r2SCAN+U predicts that Ti4O7 (tetratitanium heptoxide) (P1, #1) has a modulus of rigidity (G) of 83.1 GPa, an E of 217 GPa, a Poisson's ratio ν of 0.31, a density ρ of 4.26 g cm⁻³, a bulk modulus −V(∂P/∂V) of 187 GPa and a universal anisotropy index A^U of 0.21. Experimentally, Ti4O7 (triclinic, P-1) has a density of 4.32 g/cm³ (X-ray density).
r2SCAN gives Ra(HF2)2 (Fddd) an electric field gradient Vzz at F of 10.6 ×10²¹ V/m² and an asymmetry parameter η of the F EFG tensor of 0.18.
r2SCAN gives SrCu2GeSe4 (Ama2, #40) a me* of 0.59 m_0.
r2SCAN gives intermetallic Ni2RhPd (I4/mmm, #139) a volume-normalized absorption cross section of a small nanosphere in water (400–700 nm) of 12 μm²/μm³ and a volume-normalized absorption cross section of a small nanosphere in water (700–1350 nm) of 2.8 μm²/μm³.
r2SCAN+rVV10 gives K3Bi2PuS6 (C2/m) a me* of 13.00 m_0.
HSE06 gives C16H13N3O4S2 (P-1, #2) a calculated E_gap of 3.68 eV.
r2SCAN gives intermetallic HfRuPtCu (Pmmm, #47) a product of resistivity and electron mean free path along the least favourable axis of 16.1 ×10⁻¹⁶ Ω m² and a transport spin polarization of -16 %.
r2SCAN gives strontium gold oxide (SrAu2O4) (I41/a, #88) an O quadrupolar coupling constant CQ (absolute value) of 8.97 MHz and a frequency of the uppermost O NQR line of 2.50 MHz.